Calculated properties

one titanium atom on an unsupported 1T-phase PtSe2 monolayer with one selenium vacancy on the upper side by r²SCAN+rVV10 (remark: this method missed its lab check; a lower state that displaces an atom of the sheet isn't counted) -> E_ads at the most favorable site, referenced to the isolated atom, positive for binding 6.21 eV, energy at the most stable site relative to bulk Ti -1.33 eV
one Cr atom on unsupported monolayer h-BN with a hole formed by removing one N and its three neighbours, its 6 rim atoms each bonded to one H by rev-vdW-DF2 on r²SCAN+rVV10 geometries (remark: the same calculation in r2SCAN+rVV10 missed its lab check) -> E_ads at the most favorable site, referenced to the isolated atom, positive for binding 0.29 eV, ETS − E_free atom for penetration through the sheet 0.76 eV, energy at the global minimum site vs. adatom on the pristine sheet -0.05 eV, transition-state energy for passing through the sheet, relative to an adatom on the pristine sheet 1.01 eV
one iron atom on free-standing monolayer 1H-WS2 with a vacancy of one tungsten and three of its sulfur neighbours (cut from the upper face) by rev-vdW-DF2 on r²SCAN+rVV10 geometries (remark: the same calculation in r2SCAN+rVV10 missed its lab check) -> E_ads at the most favorable site, referenced to the isolated atom, positive for binding 5.65 eV, energy at the global minimum site vs. adatom on the pristine sheet -3.70 eV
one V adatom on free-standing monolayer h-BN with a tetravacancy (one N and its three neighbours removed) with O substituted at all 6 rim sites by HSE06+rVV10 on r²SCAN+rVV10 geometries (remark: the same calculation in r2SCAN+rVV10 missed its lab check) -> E_ads at the most favorable site, referenced to the isolated atom, positive for binding 0.62 eV, ETS − E_free atom for penetration through the sheet -0.58 eV, energy at the global minimum site vs. adatom on the pristine sheet -0.07 eV, transition-state energy for passing through the sheet, relative to an adatom on the pristine sheet -0.03 eV
single Zn atom on freestanding pristine monolayer 1T-SnS2 by HSE06+rVV10 on r²SCAN+rVV10 geometries (remark: the same calculation in r2SCAN+rVV10 missed its lab check) -> E_ads at the most favorable site, referenced to the isolated atom, positive for binding 1.01 eV
single Ag adatom on free-standing pristine monolayer h-BN under 4% biaxial tensile strain by r²SCAN+rVV10 (remark: this method missed its lab check) -> E_ads at the most favorable site, referenced to the isolated atom, positive for binding 0.32 eV, ETS − E_free atom for penetration through the sheet 7.22 eV, energy at the most stable site relative to bulk Ag 2.85 eV, transition-state energy for passing through the sheet, relative to bulk Ag 10.38 eV
single In adatom on a defect-free, free-standing h-BN monolayer by HSE06+rVV10 on r²SCAN+rVV10 geometries (remark: the same calculation in r2SCAN+rVV10 missed its lab check) -> E_ads at the most favorable site, referenced to the isolated atom, positive for binding 0.30 eV, ETS − E_free atom for penetration through the sheet 8.98 eV
one Ga atom on free-standing graphene with a divacancy whose 4 rim atoms are replaced by O by r²SCAN+rVV10 (remark: this method missed its lab check) -> E_ads at the most favorable site, referenced to the isolated atom, positive for binding 1.26 eV, ETS − E_free atom for penetration through the sheet 0.38 eV, energy at the most stable site relative to bulk Ga 1.78 eV, transition-state energy for passing through the sheet, relative to bulk Ga 3.42 eV, energy at the global minimum site vs. adatom on the pristine sheet -0.27 eV, transition-state energy for passing through the sheet, relative to an adatom on the pristine sheet 1.37 eV
Cu (space group Fm-3m, cubic), C_i–F_Cu defect pair, 108-site supercell, pair distance 2.61 Å, no shared host neighbors, C coordinated to 5 Cu by PBEsol on rescaled r²SCAN geometries (remark: not checked against measurements) -> binding energy of the complex (positive if association is favoured) -0.001 eV
one Na atom on free-standing pristine hexagonal bilayer SiO2 by r²SCAN+rVV10 (remark: this method missed its lab check) -> E_ads at the most favorable site, referenced to the isolated atom, positive for binding 0.21 eV, ETS − E_free atom for penetration through the sheet 0.49 eV, energy at the most stable site relative to bulk Na 0.92 eV, transition-state energy for passing through the sheet, relative to bulk Na 1.62 eV
one silver atom on an unsupported 1T-phase PtS2 monolayer with one sulfur vacancy on the upper side by RPBE on r²SCAN+rVV10 geometries (remark: the same calculation in r2SCAN+rVV10 missed its lab check) -> E_ads at the most favorable site, referenced to the isolated atom, positive for binding 1.50 eV, ETS − E_free atom for penetration through the sheet 1.25 eV, energy at the global minimum site vs. adatom on the pristine sheet -0.98 eV, transition-state energy for passing through the sheet, relative to an adatom on the pristine sheet 1.78 eV
one Re atom on free-standing graphene with a four-atom vacancy (one C plus its three nearest neighbours removed) whose 6 rim atoms each carry one H by r²SCAN+rVV10 (remark: this method missed its lab check; a second code binds it more weakly; a lower state that displaces an atom of the sheet isn't counted) -> E_ads at the most favorable site, referenced to the isolated atom, positive for binding 1.88 eV
Nb single atom on freestanding graphene with a one-hexagon pore whose 6 edge atoms are singly passivated by F by r²SCAN+rVV10 (remark: this method missed its lab check; a lower state that displaces an atom of the sheet isn't counted) -> E_ads at the most favorable site, referenced to the isolated atom, positive for binding 1.70 eV, energy at the most stable site relative to bulk Nb 5.06 eV, energy at the global minimum site vs. adatom on the pristine sheet -0.46 eV
Zr single atom + V_S(top) + V_S(bottom), same column, in free-standing 1H-MoS2 monolayer by rev-vdW-DF2 on r²SCAN+rVV10 geometries (remark: the same calculation in r2SCAN+rVV10 missed its lab check) -> E_ads at the most favorable site, referenced to the isolated atom, positive for binding 6.50 eV, ETS − E_free atom for penetration through the sheet -2.46 eV, energy at the global minimum site vs. adatom on the pristine sheet -3.10 eV, transition-state energy for passing through the sheet, relative to an adatom on the pristine sheet 0.94 eV
Al (space group Fm-3m), B-O pair (interstitial B and interstitial O), 108-site supercell by RPBE on rescaled r²SCAN geometries (remark: not checked against measurements; takes r2SCAN's k-mesh correction, which is too large for this functional) -> binding energy Eb in the most energetically favorable arrangement identified (positive values indicate attraction) 0.148 eV
one Ta atom on free-standing monolayer 1H-NbS2 with one S vacancy in the upper face by RPBE on rev-vdW-DF2 geometries (remark: the same calculation in r2SCAN+rVV10 missed its lab check) -> E_ads at the most favorable site, referenced to the isolated atom, positive for binding 6.54 eV, ETS − E_free atom for penetration through the sheet -4.80 eV, energy at the global minimum site vs. adatom on the pristine sheet 0.44 eV, transition-state energy for passing through the sheet, relative to an adatom on the pristine sheet 2.18 eV
single K atom on free-standing graphene with a six-atom vacancy (one ring removed) whose 6 edge atoms are substituted by O by RPBE on r²SCAN+rVV10 geometries (remark: the same calculation in r2SCAN+rVV10 missed its lab check) -> E_ads at the most favorable site, referenced to the isolated atom, positive for binding 1.76 eV, energy at the global minimum site vs. adatom on the pristine sheet -0.88 eV
Nb single atom on defective free-standing 1H-WS2 monolayer with one missing W atom by RPBE on r²SCAN+rVV10 geometries (remark: the same calculation in r2SCAN+rVV10 missed its lab check) -> E_ads at the most favorable site, referenced to the isolated atom, positive for binding 13.15 eV, energy at the global minimum site vs. adatom on the pristine sheet -11.56 eV
Cr single atom + V_Te(top) + V_Te(bottom), same column, in free-standing 1H-MoTe2 monolayer by rev-vdW-DF2 on r²SCAN+rVV10 geometries (remark: the same calculation in r2SCAN+rVV10 missed its lab check) -> E_ads at the most favorable site, referenced to the isolated atom, positive for binding 2.52 eV, ETS − E_free atom for penetration through the sheet -1.91 eV, energy at the global minimum site vs. adatom on the pristine sheet -1.42 eV, transition-state energy for passing through the sheet, relative to an adatom on the pristine sheet -0.81 eV
Ti single atom on defective free-standing 1H-MoTe2 monolayer with one missing Mo atom by rev-vdW-DF2 on r²SCAN+rVV10 geometries (remark: the same calculation in r2SCAN+rVV10 missed its lab check) -> E_ads at the most favorable site, referenced to the isolated atom, positive for binding 9.63 eV, energy at the global minimum site vs. adatom on the pristine sheet -7.67 eV
one Pd atom on free-standing graphene with a single C vacancy, at 2% biaxial tension by rev-vdW-DF2 on r²SCAN+rVV10 geometries (remark: the same calculation in r2SCAN+rVV10 missed its lab check) -> E_ads at the most favorable site, referenced to the isolated atom, positive for binding 5.98 eV, ETS − E_free atom for penetration through the sheet -3.29 eV, energy at the global minimum site vs. adatom on the pristine sheet -4.56 eV, transition-state energy for passing through the sheet, relative to an adatom on the pristine sheet -1.88 eV
one Nb atom on free-standing monolayer 1H-WSe2 with one W vacancy by RPBE on r²SCAN+rVV10 geometries (remark: the same calculation in r2SCAN+rVV10 missed its lab check) -> E_ads at the most favorable site, referenced to the isolated atom, positive for binding 12.22 eV, ETS − E_free atom for penetration through the sheet -4.53 eV, energy at the global minimum site vs. adatom on the pristine sheet -10.99 eV, transition-state energy for passing through the sheet, relative to an adatom on the pristine sheet -3.30 eV
isolated Mo atom on free-standing monolayer 1H-MoS2 with one ring bounded by three vacant S columns by rev-vdW-DF2 on r²SCAN+rVV10 geometries (remark: the same calculation in r2SCAN+rVV10 missed its lab check) -> E_ads at the most favorable site, referenced to the isolated atom, positive for binding 6.38 eV, ETS − E_free atom for penetration through the sheet -4.60 eV, energy at the global minimum site vs. adatom on the pristine sheet -4.67 eV, transition-state energy for passing through the sheet, relative to an adatom on the pristine sheet -2.89 eV
CuAl2 (space group I4/mcm), H-N pair (interstitial H and interstitial N), θ phase structure, 96-site supercell, 1.03 Å apart, sharing 2 host neighbours, H beside 3 Al, N beside 3 Al by RPBE on rescaled r²SCAN geometries (remark: not checked against measurements) -> binding energy of the complex (positive if association is favoured) -0.933 eV